Calculated properties

When an O atom (bonded to 3 In at 2.04 to 2.13 Å) in low-density amorphous structure of InGaZnO4 at 5.53 grams per cubic centimetre (melt-quench model no. 7, without defects) is calculated with r2SCAN meta-GGA (remark: such values missed their lab check; a learned potential made the glass), the ¹⁷O quadrupole coupling C_Q (eQV_zz/h) is 4.97 MHz and the asymmetry ηQ of the quadrupole coupling tensor is 0.28.